{"compound": "In2O3(111) (bixbyite, Ia-3, fluorinated surface, 3.4 F/nm²)", "system": "ligand transfer F* + SOCl2 → Cl* + SOFCl, which hands Cl to a top In atom (originally bonded to 3 O and 3 F), simulation cell with a 1.78 nm² cross-section parallel to the surface", "method": "transition-state theory on r²SCAN+rVV10", "remark": "this method missed its lab check on barriers; a higher saddle may lie on the way; the barrier may be largely the molecule's release from another site; the products lie above the transition state; the reagent may bind far more strongly at the surface's O", "log10 of the rate constant of crossing the barrier in s⁻¹ (from the adsorbed state, 150 °C)": -3.8, "log10 of the rate constant of crossing the barrier in s⁻¹ (from the adsorbed state, 250 °C)": -0.7, "log10 of the rate constant of crossing the barrier in s⁻¹ (from the adsorbed state, 350 °C)": 1.4}
{"compound": "zinc-blende InP", "space_group": "F-43m", "system": "Rh on In's site, in its lowest form at each charge", "method": "DD-r²SCAN", "remark": "the spin is unsure", "lowest principal value of the elastic dipole (positive if it expands the crystal) (charge 0) [eV]": -10.4, "middle principal value of the elastic dipole (positive if it expands the crystal) (charge 0) [eV]": -5.5, "highest principal value of the elastic dipole (positive if it expands the crystal) (charge 0) [eV]": -5.5}
{"compound": "NiAl", "space_group": "Pm-3m", "system": "C-O pair (C off-centre on a vacant Ni site and O off-centre on a vacant Ni site), CsCl type structure, 108-site supercell, 2.76 Å apart, on lattice sites 2.86 Å apart, sharing 2 host neighbours, C beside 1 Ni and 4 Al, O beside 4 Al and 1 Ni", "method": "PBEsol on rescaled r²SCAN geometries", "remark": "not checked against measurements; the lone C has another site of nearly the same energy; may include binding to the vacancies beside the guests", "binding energy (positive if they attract) [eV]": 0.362}
{"compound": "in-plane In diffusion at the Cu(111)/TiN(111) coincidence interface (Ti-terminated TiN)", "system": "lattices matched 4:3 by surface cells, in-plane rotation 30°, TiN lattice strained to fit by -2.4% and -2.4%", "method": "RPBE", "remark": "the same calculation in r2SCAN missed its lab check; an idealized interface; may depend on the cell's width", "energy of the In interstitial or interstitialcy above the most stable state of In there [eV]": 2.77}
{"compound": "otherwise H-passivated (110) surface of Si", "system": "gain peak (mostly the Si-H stretch of SiH bonded to three Si) in the infrared difference spectrum (after less before, reacting groups only, field normal to the surface, 20 cm-1 line width) of the step GeCl4(g) → GeCl3* + Cl* (at two bonded surface atoms (bare Si and bare Si)), cell covering 1.3 square nanometres", "method": "r²SCAN+rVV10", "remark": "not checked against measurements; the product may have lower forms", "infrared intensity gained (per cell, as that of one line of the same height) [km/mol]": 11}
{"compound": "Al8SbAs7", "space_group": "F-43m", "system": "B on Sb's site, an ordered alloy, in the growth that favours it most, with chemical potentials relative to the elements of -0.09 eV for B and -0.54 eV for Sb", "method": "r²SCAN with HSE06 band edges", "remark": "not checked against measurements", "formation energy with Fermi level at valence band top (charge -1) [eV]": 2.72, "formation energy with Fermi level at valence band top (charge -2) [eV]": 3.44, "formation energy with Fermi level in mid gap [eV]": 1.79}
{"compound": "GaN", "space_group": "P63mc", "system": "Li on Ga's site at the threading screw (c-type) dislocation, b = [0001], u = [0001], lowest-energy core of those found, linear defect density 1/(10.4 Å)", "method": "HSE06 on r²SCAN geometries", "remark": "not checked against measurements", "transition level above the bulk valence band (-1/-2, in the bulk) [eV]": 1.19}
{"compound": "near-interface H interstitial at Al2O3 on Al0.25Ga0.75N(0001)", "system": "N-face (000-1) Al0.25Ga0.75N against a-Al2O3, interface 2, 4.6 Å into the amorphous side, neighbours 1 O (charge +1) or 1 Al (charge -1)", "method": "HISS", "remark": "one site in one model; shallow levels aren't counted; its depth differs with its charge", "stable charge with the Fermi level at the VBM of Al0.25Ga0.75N [e]": 1, "stable charge with the Fermi level at the CBM of Al0.25Ga0.75N [e]": -1}